{"formula": "scandium-doped ZrO₂ in the polar Pca2_1 phase, Sc on 6.25% of cation sites with compensating V_O on 1.56% of O sites", "case": "(001) film, +2% biaxial strain, one Zr₃₀Sc₂O₆₃ SQS", "xc": "PBEsol", "remark": "not checked against measurements", "a [angstrom]": 5.351, "b-axis length [angstrom]": 5.151, "unit-cell parameter c [angstrom]": 5.020}
{"formula": "Ru(0001)-supported In2 cluster", "case": "most favorable adsorption geometry found, cluster unreacted with the surface", "xc": "RPBE", "remark": "the same calculation in r2SCAN+rVV10 missed its lab check", "average adatom–adatom binding energy per atom of the cluster, isolated-adatom reference (positive = attractive) [eV]": 0.01, "binding energy of one atom to the rest of the adsorbed cluster, relative to an isolated adatom (positive if bound) [eV]": 0.02, "cluster binding energy per atom with respect to atoms in vacuum (> 0 if bound) [eV]": 2.71}
{"formula": "amorphous In-Zn mixed oxide with a molar In-to-Zn ratio of 2:1", "case": "O atom (bonded to 2 In and 2 Zn at 2.03 to 2.17 Å), no defects, quench #2", "xc": "r2SCAN with semicore states", "remark": "such values missed their lab check; a learned potential made the glass", "C_Q (e²qQ/h) of ¹⁷O [MHz]": -3.36}
{"formula": "conversion of surface-bound H₂ to 2 H adatoms on the Rh(111) facet with an EtCp surface density of 2.5 per nm²", "case": "A = 1.57 nm²", "xc": "rev-vdW-DF2", "remark": "not checked against measurements; an adsorbed state may be short-lived; it may split as it lands", "ΔE of reaction with adsorbates at infinite separation [eV]": -0.77}
{"formula": "the aqueous cleavage of the Si-H bond of Si(GeH3)2(OH)-H (a cluster model of SiGe) by OH⁻", "case": "3 further explicit waters, etchant at 1 mol/L, associative path", "xc": "LC-ωPBE-D3(BJ)/SMD//B3LYP-D4", "remark": "this method missed its lab check", "overall free-energy barrier ΔG‡ (25 °C, largest climb from the reactants or any earlier minimum) [kJ/mol]": 62.5, "log₁₀(k_TST/s⁻¹) per bond (25 °C, [etchant] = 1 M)": 1.8}
{"formula": "oxidative addition RhCl(PF₃)₂(g) + H₂(g) → RhH₂Cl(PF₃)₂(g)", "xc": "ωB97M-V//ωB97X-D3(BJ)", "transmission coefficient κ (Eckart tunneling, highest TS, 100 °C)": 1, "transmission coefficient κ (Eckart tunneling, highest TS, 200 °C)": 1, "transmission coefficient κ (Eckart tunneling, highest TS, 300 °C)": 1, "transmission coefficient κ (Eckart tunneling, highest TS, 400 °C)": 1}
{"formula": "Si(001)-2×1 surface without adsorbates", "case": "band of the antisymmetric Si-H stretch of SiH3 bonded to Si (one mode per cell) at the reacting site after the step Si2H6(g) → Si2H5* + H* (at the two atoms of one dimer (bare Si and bare C)), simulation cell of 2.4 nm²", "xc": "PBEsol", "remark": "not checked against measurements; the product may have lower forms", "IR intensity per cell from the dynamic dipole normal to the surface [km/mol]": 31}
{"formula": "Pt", "sg": "#225", "case": "slip by 1/6[11-2] on the (111) plane, ε_zz = +3% (z ∥ plane normal), enthalpy at the corresponding fixed σ_zz", "xc": "r2SCAN", "magnitude of the slip displacement vector [angstrom]": 1.609}
{"formula": "the gas-phase reaction Sn(OtBu)4 + HF → SnF(OtBu)3 + tBuOH", "xc": "r2SCAN-D4//PBE0-D3(BJ)", "remark": "not checked against measurements", "enthalpy of reaction at 298 K [kJ/mol]": -30.0}
{"formula": "monoclinic HfO2", "sg": "P21/c", "case": "C on O's site next to Si on Hf's site, charge +2, at a 3-fold site of O, C1 symmetry", "xc": "r2SCAN", "mean separation of the defect's carbon atom from 2 neighbouring oxygen atoms [angstrom]": 1.457, "mean separation of the defect's silicon atom from 2 neighbouring oxygen atoms [angstrom]": 1.748, "total spin magnetic moment [μ_B]": 0}
{"formula": "NiAl", "sg": "#221", "case": "Mo diffusion via vacancies, on the Ni sublattice, in a pair with one Ni vacancy", "xc": "optB86b-vdW on r2SCAN geometries", "remark": "the same calculation in r2SCAN missed its lab check; an upper bound", "extrinsic diffusion activation energy (fixed vacancy concentration) [eV]": 2.40}
{"formula": "InGaZnO4", "sg": "P2/m", "case": "Tc on Ga's site, Ga and Zn ordered in rows, charge +2, spin 1, about Cs symmetry, nucleus: O with 1 Tc at 1.83 Å, 1 Ga at 2.01 Å and 1 Zn at 2.11 Å, 1.83 Å from the atom with the most spin, mean of 2 alike", "xc": "DD-PBE0 on HSE06 geometries", "¹⁷O hyperfine coupling (A_xx + A_yy + A_zz)/3 [MHz]": -4.07, "uniaxial hyperfine constant b of the oxygen-17 nucleus (A∥ = a + 2b) [MHz]": -10.0, "oxygen-17 quadrupole coupling constant (QCC) [MHz]": 6.11, "net spin within the atom's Voronoi cell [electrons]": 0.099}
{"formula": "bare Co(0001)", "case": "Si atom (in C2H6Si; bonded to 2 C, and to 2 Co of the surface) of the adsorbed product of the step SiMe3* → SiMe2* + Me* (earlier: SiMe3(NMe2) dissociates at its bond to NMe2), coverage 1.19 per nm²", "xc": "RPBE ΔSCF on r2SCAN+rVV10 geometries", "remark": "its lab check passed, but had no case like this; the product may have lower forms", "Si 2p3/2 core-electron binding energy (CEBE) from E_F on a scale anchored to one measured line [eV]": 99.18}
{"formula": "a-In–Ga–Zn–O with cation ratio In:Ga:Zn = 2:1:1", "case": "In atom (neighbours O at 2.05, 2.08, 2.16, 2.22 and 2.25 Å; nearest metal Zn at 3.02 Å; 2.57 Å from the defect) at interstitial H (charge +1; as a hydroxyl; nearest metals In at 2.6 Å, Ga at 2.6 Å, In at 2.6 Å, Ga at 2.6 Å and In at 2.9 Å)", "xc": "r2SCAN ΔSCF", "remark": "not checked against measurements; a learned potential made the glass; includes a lasting rearrangement of the glass; without the cell's charged background, about 0.2 eV higher per unit of positive charge", "core-electron binding energy shift ΔCEBE of In 3d from the In mean in the defect-free film [eV]": -0.04}
{"formula": "clean Si0.75Ge0.25(001)-2×1", "case": "band of the bend of SiH bonded to two Cl and Si (the higher in wavenumber of 2 such; one mode per cell) at the reacting site after the step SiH2Cl2(g) → SiHCl2* + H* (at the two atoms of one dimer (bare Si and bare Si)), simulation cell of 2.4 nm²", "xc": "rev-vdW-DF2", "remark": "the product may have lower forms", "harmonic frequency ω [cm-1]": 744}
{"formula": "the gas-phase dissociation GaMe(OiPr)⁺ → Ga(OiPr)⁺ + CH3", "xc": "ωB97M-V//ωB97X-D3(BJ)", "remark": "not checked against measurements", "ΔE of dissociation at 0 K [eV]": 3.37}
{"formula": "carbon–krypton neutral-atom pair in isolation", "case": "lowest-energy electronic state found", "xc": "scalar-relativistic r2SCAN", "energy of the next electron configuration found above the lowest at 0.125 Å separation [eV]": 0.19, "energy of the next electron configuration found above the lowest at 0.15 Å separation [eV]": 0.30, "energy of the next electron configuration found above the lowest at 0.2 Å separation [eV]": 0.01, "energy of the next electron configuration found above the lowest at 0.25 Å separation [eV]": 0.24, "energy of the next electron configuration found above the lowest at 0.3 Å separation [eV]": 0.08, "energy of the next electron configuration found above the lowest at 0.35 Å separation [eV]": 0.57}
{"formula": "surface reaction SiCl₂_ads → SiCl_ads + Cl_ads on single-crystal Mo(110)", "xc": "RPBE//rev-vdW-DF2", "remark": "further bonds break past the saddle", "barrier height from the adsorbed reactant to the transition state [eV]": 0.02, "E_TS − E(gas-phase reactant) [eV]": -2.09}
{"formula": "Si0.5Ge0.5(100)-(2×1), with one H on each dimer atom", "case": "surface Si atom (bonded to H and 2 Ge, and to Cl of the adsorbate; 0.8 Å above the adsorbate-free surface's top heavy atom) beside reacted ClF3 (split into Cl (on Si) and 3 × F (on Si)), coverage 0.82 per nm²", "xc": "r2SCAN ΔSCF on r2SCAN+rVV10 geometries", "remark": "one random arrangement of the alloy; other products may be lower", "Si 2p3/2 binding energy (referenced to the vacuum level of the adsorbate-free surface, calibrated to one measured line) [eV]": 105.00, "XPS chemical shift of Si 2p3/2 from the substrate component [eV]": 1.05, "Si 2p3/2 initial-state shift vs. the substrate line [eV]": 0.68, "screening component of the substrate-referenced silicon 2p3/2 binding-energy shift [eV]": 0.37}
{"formula": "2H-MoS₂", "sg": "#194", "case": "defect pair of Ta substituting for Mo and O substituting for S (Ta_Mo–O_S), 2H polytype, lattice fixed to experiment, defect charge -1, point group Cs", "xc": "r2SCAN", "bond length r(O–Ta) in the defect centre [angstrom]": 2.055, "total spin magnetic moment [μ_B]": 0}
{"formula": "gas-phase reaction BMe3 + H2S → BMe2(SH) + CH4", "xc": "r2SCAN-D4//PBE0-D3(BJ)", "remark": "not checked against measurements", "enthalpy of reaction at 298 K [kJ/mol]": -87.3}
{"formula": "Co migration along the Σ9 (221)[1-10] symmetrical tilt grain boundary in fcc Cu", "xc": "RPBE", "remark": "the same calculation in r2SCAN missed its lab check", "segregation energy relative to the most stable site in bulk Cu (negative = favourable) [eV]": -0.01}
{"formula": "B2 YIn", "case": "DFT-r2SCAN optimised crystal structure", "xc": "LAK", "ρ₀λ product (constant mean free path approximation) [×10⁻¹⁶ Ω m²]": 24.5}
{"formula": "wurtzite GaN co-doped with Ca (4.17% of cation sites) and Si (4.17% of cation sites)", "case": "σ = 0, single SQS configuration, Ga₄₄Ca₂Si₂N₄₈", "xc": "r2SCAN+rVV10", "effective number of nearest neighbors of N": 3.8, "d_mean(N), bond length [angstrom]": 1.937}